DFT results

## FeCo2NiN (space group P4/mmm)
r²SCAN results
bare Drude plasma energy: 3.41 eV
lowest plasmon energy ħω_pl: 12.66 eV
opaque-surface solar absorptance α_sol: 45 %
T_vis of a 10 nm film: 25 %
energy width ΔE of the hyperbolic window: 0.00 eV
mean interband ε″ (800–2500 nm): 35

## Ba2ScHO3 (space group I4mm)
r2SCAN shifted to the HSE06 gap results
ordinary refractive index at 589 nm: 2.00
n_c(589 nm): 2.03